We ran PBEsol on SrPtAs2 (P2/m) and found that its density of states within about 0.2 eV of the Fermi energy is 0.118 states/eV per atom, its modulus of rigidity (Hill average) is 30.28 GPa, its VRH-averaged elastic modulus E is 78.61 GPa, its Voigt-Reuss-Hill Poisson ratio ν_VRH is 0.298, its longitudinal sound velocity vl (polycrystalline) is 3.662 km/s and its transverse acoustic velocity vT in polycrystalline form is 1.964 km/s.
We ran PBEsol on AgCuAl2Se4 (I-42m) (remark: doubtful) and found that its ε(0) is 10.3.